DFT results

Formula  Symmetry  Case  Theory  Result
monoclinic O5PSb  #15  (100)-oriented surface  r2SCAN+rVV10  surface formation energy 1.33 J m-2
Ni2HfO5  R-3m  -  r2SCAN+U  E_f -1.74 eV atom⁻¹
rhombohedral AcGeNi2  #166  (0001)-oriented surface, spin-paired calculation  r2SCAN  work function Φ 2.02 eV
Nd2Zr3N3  P4/nmm  -  r2SCAN  theoretical density 7.34 g cm⁻³; formation energy ΔEcp relative to the most competing phases 56 meV/atom; density of states at the Fermi level 0.58 per eV per atom
orthorhombic Ir3O5  #47  -  r2SCAN  magnetic moment per atom 0.00 Bohr magnetons per atom
tetragonal CuO17Pb6Ti5  #99  -  HSE06  calculated E_gap 2.61 eV
NaYV2O6  Pmc21  -  r2SCAN  theoretical density 4.88 g cm⁻³; formation energy ΔEcp relative to the most competing phases 19 meV/atom; E_coh per atom 6.08 eV atom⁻¹; density of states at the Fermi level 0.16 per eV per atom
tetragonal InMn2SnTi4  #115  -  r2SCAN  K0 94 GPa